Computed values

With r²SCAN+rVV10, we obtain for the reaction O-H* + O-SiF3* → (O)2SiF2* + HF (later ligand exchange; following O-H* + SiF4 → O-SiF3* + HF; the grafted Si is bonded to one O of the surface) on amorphous SiO2 with 4.1 OH groups per square nanometer (surface cell area 1.45 nm²) (remark: one patch of a glass that a learned potential made) a transition-state interatomic distance of the H–F bond made in the reaction of 1.45 Å, a transition-state interatomic distance of the Si–O bond made in the reaction of 1.74 Å, a transition-state interatomic distance of the H–O bond made in the reaction of 1.08 Å, a TS bond length of the shorter of the two O–H bonds that are cleaved of 1.03 Å, a TS bond length of the longer of the two O–H bonds that are cleaved of 1.39 Å and a transition-state interatomic distance of the Si–F bond broken in the reaction of 1.74 Å.
Calculations on the reaction H(g) + F* → HF(g) (abstraction by a radical) at a surface C atom on otherwise H-passivated C(110) diamond surface (H adsorbed on a neighbouring C atom, 1.07 nm² slab cell) with r²SCAN+rVV10 yield a transition-state interatomic distance of the H–F bond made in the reaction of 1.36 Å, a transition-state interatomic distance of the C–F bond broken in the reaction of 1.76 Å and a lower bound on the size of the imaginary frequency along the reaction coordinate at the TS of 1066 cm^-1.